Computed values

1. I4/mmm In(110) on Fm-3m RbI(110), fit 3: r2SCAN+rVV10 with HSE06 band edges (remark: this method failed a lab check: a barrier's change between two metals on one substrate) electron barrier 2.05 eV, hole barrier 2.56 eV
2. CoSi2 on BeTe(110): r2SCAN with HSE06 band edges (remark: this method failed a lab check: a barrier's change between two contacts on one III–V crystal; this method failed a lab check: a barrier's change between two nitrides or other such compounds on Si or Ge) electron barrier 1.74 eV, hole barrier 0.665 eV
3. RuAl(110)–ML PtTe2 interface: r2SCAN+rVV10 with HSE06 band edges (remark: this method failed a lab check: a barrier's change between two contacts, against spectra) electron barrier 0.985 eV, hole barrier -0.334 eV
4. Rh(111) contact to rhombohedral Al2O3(0001): r2SCAN+rVV10 with HSE06 band edges (remark: this method failed a lab check: a barrier's change between two metals on one substrate) electron barrier 4.39 eV, hole barrier 3.81 eV
5. BAs(001) covered by ZrC: r2SCAN with HSE06 band edges (remark: this method failed a lab check: a barrier's change between two contacts on one III–V crystal; this method failed a lab check: a barrier's change between two nitrides or other such compounds on Si or Ge) electron barrier 0.903 eV, hole barrier 0.858 eV
6. ZrB2(0001) contact to AlN(0001)B, lattice match 2: r2SCAN+rVV10 with HSE06 band edges (remark: this method failed a lab check: a barrier's change between two metals on one substrate) electron barrier 1.08 eV, hole barrier 4.57 eV
7. Hf(10-10)–ML WSSe (Se side down) interface: r2SCAN+rVV10 with HSE06 band edges (remark: this method failed a lab check: a barrier's change between two contacts, against spectra) electron barrier 0.780 eV, hole barrier 1.15 eV
8. GaP(001) covered by Ag: r2SCAN with HSE06 band edges (remark: this method failed a lab check: a barrier's change between two contacts on one III–V crystal; this method failed a lab check: a barrier's change between two nitrides or other such compounds on Si or Ge) electron barrier 1.43 eV, hole barrier 0.808 eV [observed: Ag on GaP: Schottky barrier for electrons = 1.2 eV (298 K, chemically prepared surface, photoresponse)]
9. Sb(0001) contact to SnO2(101): r2SCAN+rVV10 with HSE06 band edges (remark: this method failed a lab check: a barrier's change between two metals on one substrate) electron barrier -0.0816 eV, hole barrier 2.93 eV
10. cubic TaN(100) contact to Sr2TiO4(001): r2SCAN+rVV10 with HSE06 band edges (remark: this method failed a lab check: a barrier's change between two metals on one substrate) electron barrier 0.161 eV, hole barrier 3.37 eV
11. CoB(110) contact to SrSnO3(010), lattice match 4: r2SCAN+rVV10 with HSE06 band edges (remark: this method failed a lab check: a barrier's change between two metals on one substrate) electron barrier 0.518 eV, hole barrier 3.06 eV
12. P63/mmc Co(0001) on P-3m1 MgI2(0001): r2SCAN+rVV10 with HSE06 band edges (remark: this method failed a lab check: a barrier's change between two metals on one substrate) electron barrier 0.933 eV, hole barrier 3.21 eV